Computed values

## silver permanganate [P21/c]
HSE06 results
calculated E_g^dir: 1.47 eV
calculated electronic band gap E_g with SOC included: 1.42 eV

## LaZn3Ge [Cmcm]
r2SCAN+rVV10 results
elongation of the equilibrium crystal shape: 1.01
Wulff shape flatness: 1.08
area fraction of the dominant facet family in the Wulff shape: 33 %
Wulff-averaged surface energy: 1.295 J m-2
formation energy of a 5-nanometer particle: -0.346 eV per atom
degree of sphericity of the equilibrium crystal habit: 0.95